monoclinic Ga2O3, Ti-vacancy pair (Ti_Ga–V_O), 6 O around the Ga site (mean 2.00 Å) and 3 Ga around the O site (mean 1.87 Å), M = 1 μ_B for charge +2, 0 μ_B for charge +1, charge +2 in its metastable form by HISS (remark: one charge is never the lowest (negative U); the pair isn't bound at some charges; this method missed its lab check) -> double donor level (2+/1+) above Ev 2.34 eV, double donor level (2+/1+) below Ec 3.05 eV